Simulation summary

compound & system & method & remark & result \\
\hline
ordered GaTe$_{0.25}$S$_{0.25}$Se$_{0.5}$ & ultrathin sheet & PBE+D3(BJ) & doubtful & electron affinity 3.83 eV \\
CrCoSeTe & ultrathin sheet & DFT-LDA & - & density of states within about 0.2 eV of the Fermi level 0.601 states/eV per atom; spin polarisation near the Fermi level 22.49 %; largest spin moment on one atom 1.821 μB \\